Computed values

According to r2SCAN, with faces that a learned potential relaxed and DFT didn't, Hf$_{4}$GeC$_{2}$ (Cmcm, orthorhombic) has an E$_{f}$ (5 nm NP, from slabs relaxed by MLIP, not DFT) of -0.606 eV per atom.
According to r2SCAN+rVV10, the (0 0 1) surface plane of BaGa$_{2}$Te$_{2}$Se$_{2}$ (Cccm, orthorhombic) has a specific surface energy of 0.5 J m-2.
At the r2SCAN+rVV10 level, Sr$_{2}$Zn$_{3}$Ge (Pmm2, orthorhombic) shows a shear modulus G of 29 GPa and a Young's modulus of 73 GPa.
According to r2SCAN, Y$_{3}$N$_{2}$ (R$\bar{3}$m, rhombohedral) has an E$_{form}$ of -1.5 eV per atom.
According to r2SCAN, the (0001) surface plane of eta-Ti$_{3}$N$_{2}$ (R$\bar{3}$m, rhombohedral) has a work function φ of 4.8 eV.
At the r2SCAN+rVV10 level, the (1 2 3) surface plane of La$_{3}$Zn$_{11}$ (Immm, orthorhombic) shows a specific surface energy of 1.2 J m-2.
At the r2SCAN level, the (111) surface of Pd2AgBi (Fm-3m) shows a specific surface energy of 1.0 J m-2.
At the HSE06, as a correction to r2SCAN level, the (0001) surface plane of alpha-Al$_{2}$O$_{3}$ (remark: about 0.6 eV more on a face of like energy) shows a depth of the HSE06 conduction band minimum below the vacuum level of -0.76 eV and a HSE06 ionisation potential (IP) for the lowest-energy facet of 7.40 eV. When Al2O3 (phase not stated) is measured, the electron affinity is 1.92 eV.